First-principles data

r2SCAN+rVV10 predicts that Cs2NbCl4F2 [I4/mmm] has a mean local plus induced spin moment per Nb atom of 1 Bohr magnetons.

r2SCAN meta-GGA predicts that PdPtCuAu [P4mm] has a width of the energy range where the principal components of Re ε differ in sign of 0.00 eV and an average imaginary part of the interband relative permittivity (800–2500 nm) of 42.

r2SCAN meta-GGA gives Ti4AuInC2 [P-6m2] a volume scaling exponent of the magnetic moment of 2.71 and a bulk modulus B of 151 GPa.

r2SCAN meta-GGA gives MgZr5Co6 [Immm] a mean net atomic charge of Mg from Bader analysis of 1.55 e, a mean net atomic charge of Zr from Bader analysis of 1.37 e and a mean net atomic charge of Co from Bader analysis of -1.40 e.

r2SCAN meta-GGA predicts that Al2AmS4 [Cccm] has an electron effective mass for density of states calculations of 0.41 m0, a conduction band effective density of states N_c at room temperature of 6.6e+18 per cm³, a splitting between the lowest CB and the next like-spin CB of 0.33 eV, an E_CBM(opposite spin) − E_CBM of 0.55 eV, an effective mass of holes of 25 m0 and a DOS effective mass m*_DOS (holes) of 12 m0.

r2SCAN+U gives YCoF7 [P21/c] a VB1–VB2 splitting in the spin channel of the VBM of 0.00 eV.

r2SCAN meta-GGA gives Ca3Ga2Al4 [C2/m] a Drude plasma frequency of 2.99 eV, a root mean square (RMS) electron velocity on the Fermi surface of 5.17 ×10⁵ m/s, a bulk resistivity × electron mean free path of 30.1 ×10⁻¹⁶ Ω m², a smallest principal plasma frequency of 2.50 eV, a max. plasma freq. of 3.55 eV and a ρλ product along the best axis of 21.5 ×10⁻¹⁶ Ω m².

r2SCAN meta-GGA predicts that Fe3Ir13 [Amm2] has an elastic tensor component C11 of 492 GPa, an elastic tensor component C12 of 229 GPa, an elastic tensor component C13 of 223 GPa, an elastic tensor component C22 of 488 GPa, an elastic tensor component C23 of 252 GPa and an elastic tensor component C33 of 495 GPa.

r2SCAN + SOC predicts that triclinic MoO3·H2O has a magnitude of the valence-band spin splitting of 0.00 meV, a coefficient α of the SOC-induced valence-band spin splitting of 0.00 eV Å, a magnitude of the conduction-band spin splitting of 0.00 meV and a spin-splitting strength α in the conduction band of 0.00 eV Å.

r2SCAN+rVV10 gives AgAl5Te8 [P-42m] a 4d-projected electron count per Ag site in the occupied bands of 9.9, a centre of gravity of the occupied Ag 4d states with respect to the top of the valence band of -3.82 eV, a 3p-projected electron count per Al site in the occupied bands of 1.8, a 5s-projected electron count per Te site in the occupied bands of 1.7, a centre of gravity of the occupied Te 5s states with respect to the top of the valence band of -11.51 eV and a 5p-projected electron count per Te site in the occupied bands of 4.4.

r2SCAN+U+rVV10 shifted to the HSE06 gap predicts that TlSnVCl6 [P312] has a computed absorption edge offset above E_g of 0.02 eV, an E_onset (direct absorption, α = 10/μm) of 1.83 eV, a 589 nm absorption coefficient due to k-conserving transitions of 12 per μm and an ideal solar cell efficiency η (thickness L = 0.5 μm, direct absorption) of 23.4 %.

r2SCAN meta-GGA gives Sr2Ag4ZnSn3 [P-4m2] an imaginary part of the interband dielectric function at 3 eV of 7.1 and an imaginary part of the interband dielectric function at 5 eV of 4.9.